According to SevenNet-0 (machine-learned potential), hcp columbium in P6_3/mmc has a lowest ω_opt(Γ) (< 0 if imaginary) of 58.40 1/cm.
According to PBEsol, antifluorite dirubidium telluride has a lowest ω_opt(Γ) (< 0 if imaginary) of 71.86 1/cm.
At the PET-OMat-S (machine-learned potential) level, AgBa2Sb in Fm-3m (+3.38% shear strain between [110] and [001]) shows a lowest ω_opt(Γ) (< 0 if imaginary) of 49.49 1/cm.
According to PBEsol, β-trigermanium tetranitride in P6_3/m (+2% biaxial strain in the (0001) plane) has a lowest ω_opt(Γ) (< 0 if imaginary) of 105.6 1/cm and a one-third of the trace of the high-frequency dielectric tensor of 5.350.
At the MACE-MPA-0 (machine-learned potential) level, ZrHfMg2O6 in Fm-3m shows a lowest ω_opt(Γ) (< 0 if imaginary) of -310.1 1/cm.
According to PET-OMAD-S (machine-learned potential), Ti3Al3C5 in P63/mmc has a lowest ω_opt(Γ) (< 0 if imaginary) of 73.12 1/cm.
According to SevenNet-l3i5 (machine-learned potential), HgAuGe8 in C222 has a lowest ω_opt(Γ) (< 0 if imaginary) of 24.73 1/cm.
According to PET-OMat-S (machine-learned potential), LaNaSi4 in Pmmm has a lowest ω_opt(Γ) (< 0 if imaginary) of -66.52 1/cm.